{"formula": "La2TaNbO8", "sg": "Cm", "xc": "r²SCAN+D3(BJ)", "remark": "doubtful: it includes the strain energy of another functional's geometry", "energy of mixing from LaTaO4 and LaNbO4 in the Cmc21 structure [meV/atom]": 0.431}